{"compound": "Co3Ge5Si", "space_group": "C2/m", "system": "(010) surface", "method": "r2SCAN", "work function [eV]": 4.59}
{"compound": "ZrPdZn(11-20) surface", "space_group": "P6_3/mmc, hexagonal", "method": "r2SCAN", "work function [eV]": 4.25}
{"compound": "ScAgAl5", "space_group": "P4/mmm, tetragonal", "method": "r2SCAN", "magnetic moment [μB/atom]": 0.00}
{"compound": "Ag2HgGeS4", "space_group": "Pc", "method": "r2SCAN", "density [g/cm³]": 5.53, "energy above competing phases [meV/atom]": -9, "cohesive energy [eV/atom]": 3.02, "experimental value": "Ag2HgGeS4 (orthorhombic): density 5.629 g/cm³ (calculated from X-ray cell)"}
{"compound": "1T'-TaTe2", "space_group": "C2/m", "method": "r2SCAN+D4", "magnetic moment [μB/atom]": 0.00}
{"compound": "NaLa12Ag3Ge4S28", "space_group": "P3, trigonal", "method": "r2SCANh", "volume [Å³/atom]": 23.2}
{"compound": "SrCa2O3", "space_group": "Immm, orthorhombic", "method": "r2SCAN+U ΔSCF, scaled to measurement", "estimated energy of Ce³⁺'s lowest 4f-5d absorption [eV]": 2.48}
{"compound": "Cu2ZnSiTeSe3", "space_group": "Cm, monoclinic", "method": "HSE06+D3", "formation energy [eV/atom]": -0.42}
{"compound": "rhombohedral C60 polymer (C)", "system": "(0001) slab", "method": "r2SCAN+rVV10", "surface energy [J/m2]": 0.13, "experimental value": "C (graphite, P63/mmc): surface energy 0.11 J/m² ((0001) face, basal plane, approximate)"}
{"compound": "UB12(311) surface", "space_group": "Fm-3m, cubic", "method": "r2SCAN+rVV10", "surface energy [J/m2]": 3.43}
{"compound": "V2Mo13", "space_group": "P-1", "system": "(100) surface", "method": "r2SCAN", "surface energy [J/m2]": 3.35}
{"compound": "Zn2NCl", "space_group": "Pna21", "system": "(210) surface", "method": "r2SCAN", "surface energy [J/m2]": 0.76}